Simulation summary

Calculations on the band of the C-O stretch of O bonded to C and Ru (the lower in wavenumber of 2 such; one mode per cell) at the reacting site before the step W(CO)5* → W(CO)4* + CO* (earlier: W(CO)6 dissociates at its bond to CO) on bare Ru(0001) surface (cell area 1.0 nm²) with PBEsol (remark: such values missed their lab check in r2SCAN+rVV10) yield a harmonic wavenumber of 1474 cm-1.

With r²SCAN+rVV10, we obtain for HfO2 in the tetragonal P42/nmc phase with 12.5% cerium substitution on the cation sublattice (in-plane cell vectors of the polar phase's (001) plane scaled by -2% biaxial strain, own orientation of lowest energy, one special quasi-random Hf28Ce4O64 cell) (remark: the tetragonal cell is distorted, and is tetragonal only on average; the cell is held, and may deform if free) an effective polar phonon frequency of 229 cm-1.

Calculations on one NH3 molecule in As2Se3 in the amorphous state (at rest in the deepest energy well of a single cell, centered 2.76 Å from the closest atom of the undisturbed matrix, with a closest contact of 2.42 Å between N and As) with r²SCAN+rVV10 (remark: a learned potential made the glass) yield a harmonic wavenumber of the guest with the glass held still (7th highest mode) of 530 cm-1, a harmonic wavenumber of the guest with the glass held still (8th highest mode) of 490 cm-1, a harmonic wavenumber of the guest with the glass held still (9th highest mode) of 230 cm-1, a harmonic wavenumber of the guest with the glass held still (10th highest mode) of 150 cm-1, a harmonic wavenumber of the guest with the glass held still (11th highest mode) of 140 cm-1 and a harmonic wavenumber of the guest with the glass held still (12th highest mode) of 90 cm-1.

Calculations on diffusion of interstitial Ag in calcium fluoride (CaF2) [Fm-3m, #225] (path: the lowest for long-range travel, charge +1) with HSE06 (remark: depends on the cell's size; an unconfirmed saddle; not checked against measurements) yield a migration barrier of 2.03 eV, a migration volume (positive if pressure raises the barrier) of 12.7 Å³, a slope of the migration barrier with tensile biaxial strain in the (001) plane (minimum over orientations) of -114 meV/%, a slope of the migration barrier with tensile biaxial strain in the (001) plane (maximum over orientations) of -65 meV/%, a slope of the migration barrier with tensile strain under uniaxial stress along [110] (minimum over orientations) of -116 meV/% and a slope of the migration barrier with tensile strain under uniaxial stress along [110] (maximum over orientations) of 82 meV/%.

Calculations on the recoil ejection of F from the surface of F-modified Si(100) (16.9 F atoms/nm² added to the clean p(2×2) buckled-dimer surface) (T = 0 K, cell area A = 1.18 nm², outward recoil ⊥ surface, outermost F bound to 1 surface Si) with PBEsol on r²SCAN geometries (remark: the same calculation in r2SCAN missed its lab check on differences between elements' cohesive energies) yield a frozen-atom removal energy (to take neutral F far away with every atom frozen) of 6.92 eV.

Calculations on a nearest-neighbor Sc(Hf)–Zr(Hf) pair in monoclinic hafnium oxide (charge -1, atom: Zr with 7 O at 2.02 to 2.28 Å, part of the defect) with PBEsol ΔSCF on r²SCAN geometries (remark: such values missed their lab check, which had only other elements) yield a core-level Zr 3d binding-energy shift (relative to Zr on Hf's site at charge 0) of -0.26 eV.

Calculations on Ti substituting for Sc at the coincidence interface of Al3Sc(111) with Si-terminated 3C-SiC(111) (one solute atom per 1.16 nm², matched at 4:13 surface cells, rotated by 13.9°, SiC strained by 4.1% and 4.1%) with r2SCAN (remark: not checked against measurements; an idealized interface, with no sites tried inside the SiC; the conductor would break within itself first) yield a free-surface segregation energy from a substitutional site in bulk Al3Sc (negative if bound) (solute on the Al3Sc fracture surface) of -0.23 eV.

Calculations on a nearest-neighbor As(Ga)–C(As) pair in gallium arsenide (GaAs) (charge 0, C3v symmetry, local vibrational mode: the 2nd highest of 2) with r2SCAN yield a harmonic wavenumber of 438 cm-1, a harmonic wavenumber (64-site cell, one k-point) of 442 cm-1 and a harmonic wavenumber (¹³C in place of ¹²C at the defect's C) of 422 cm-1.

Calculations on an adlayer of CH on Al-terminated NiAl(100) (1.0 nm² cell) with rev-vdW-DF2 (remark: not checked against measurements) yield a mean formation energy per adsorbate (1.0 per nm², against CH4(g) and H2(g)) of 0.64 eV, a mean formation energy per adsorbate (4.0 per nm², against CH4(g) and H2(g)) of 0.97 eV, a mean formation energy per adsorbate (8.0 per nm², against CH4(g) and H2(g)) of 1.14 eV, a mean formation energy per adsorbate (9.0 per nm², against CH4(g) and H2(g)) of 1.17 eV, a mean formation energy per adsorbate (10.0 per nm², against CH4(g) and H2(g)) of 1.39 eV and a mean formation energy per adsorbate (12.1 per nm², against CH4(g) and H2(g)) of 1.72 eV.

Calculations on a Ga atom (neighbours O at 1.84, 1.85, 1.89 and 1.91 Å; nearest metal Ga at 3.01 Å; 4.41 Å from the defect) at an O vacancy with one H 2.5 Å away (charge 0; as H on metal; the missing O was bonded to 3 Ga; the metals nearest to the vacant site are Ga at 1.8 Å, Ga at 1.8 Å, Ga at 2.5 Å, Ga at 3.1 Å and Ga at 3.4 Å) in Ga2O3 in the amorphous state with LAK on r²SCAN geometries (remark: not checked against measurements; a learned potential made the glass; the isotropic part lacks core polarization; this form is never the stable one in HSE06) yield an isotropic ⁶⁹Ga hyperfine coupling of 89.0 MHz, a principal ⁶⁹Ga hyperfine value (smallest in size) of 84.0 MHz, a principal ⁶⁹Ga hyperfine value (middle in size) of 85.0 MHz and a principal ⁶⁹Ga hyperfine value (largest in size) of 97.0 MHz.

With r²SCAN with HSE06 band edges, we obtain for Cd(Y) in rhombohedral yttrium oxyfluoride [R-3m, #166] (under the most favourable growth conditions for the dopant, Δμ_Cd = -1.42 eV and Δμ_Y = -8.27 eV relative to the elemental phases) (remark: an unsure finite-size correction; not checked against measurements) a formation energy with Fermi level at valence band top (charge -4) of 22.25 eV.

With CCSD(T) with measured sublimation enthalpies and rev-vdW-DF2's formation energy of the solid, we obtain for the reaction Ti(CH3)2Cp2(g) + 2/3 Si3H8(g) → TiSi2(s) + 2 CpH(g) + 1/2 C2H4(g) + 5/3 H2(g) + CH4(g) a reaction enthalpy at 298 K of -0.57 eV.

Calculations on a surface O atom (bonded to Cu, and to C and Al of the adsorbate; 1.2 Å above the adsorbate-free surface's top heavy atom) beside reacted AlMe3 (split into CH3Al (on O), CH3 (on O) and CH3CuO (with CuO from the slab, with no bond to the surface)) on Cu2O(111) (clean surface) (adsorbed at an areal density of 0.81/nm²) with r²SCAN on r²SCAN+rVV10 geometries (remark: another termination may be more stable; the surface is metastable, as it has a lower form; includes a rearrangement of the slab; other products may be lower) yield a Bader charge of O (ground state) of -1.34 e and a Bader charge of O (with the core hole, counting its charge) of -0.79 e.

With ωB97X-D3(BJ), we obtain for gaseous Hf(Si(OSiH3)3)Cl3 a dipole moment of 3.69 D.

With r²SCAN+rVV10, we obtain for Pd on Mo's site in 2H-MoTe2 [P63/mmc] (remark: this charge state isn't settled) a Bader charge of the Pd atom (defect charge 0) of -0.21 e, a Bader charge of the Pd atom (defect charge -1) of -0.22 e and a Bader charge of the Pd atom (defect charge -2) of -0.24 e.

Calculations on an In atom (bonded to 6 O; 3.74 Å from the defect) at an O vacancy with one H 4.1 Å away (charge -1; as H on metal; the missing O was bonded to 1 In and 3 Zn; the metals nearest to the vacant site are In at 1.4 Å, Zn at 1.8 Å, Zn at 2.1 Å, Zn at 2.7 Å and Zn at 3.3 Å) in amorphous oxide of In and Zn in the atomic ratio 1:3 with HSE06 on r²SCAN geometries (remark: such values missed their lab check, which had only other elements; a learned potential made the glass; it may ionize in a larger cell; metals trap two of the electrons, and in HSE06 such forms are almost never as stable as charge +1) yield a quadrupole coupling C_Q of ¹¹⁵In of 71 MHz.